Task: estimate the r2SCAN meta-GGA result for Ta impurity at the Σ7 (321)[-111] symmetric tilt grain boundary of face-centered cubic Cu (lowest-energy site, one solute atom per 0.96 nm²).
Answer: shortest Ta-Cu distance from the solute 2.55 Å, Bader charge of the Ta solute 1.25 e and Voronoi volume of the Ta solute 14.0 Å³